YScAlN₃ (yttrium scandium aluminum nitride) (I4mm) was studied in SevenNet-0+D3(BJ) (machine-learned potential), where its volume equals 11.7 Å³ per atom.
An ultrathin sheet of BiSbSeTe₂ (uniaxial strain of -1.5% parallel to the shortest primitive vector) was studied in PBEsol, where its ionization potential equals 5.06 eV.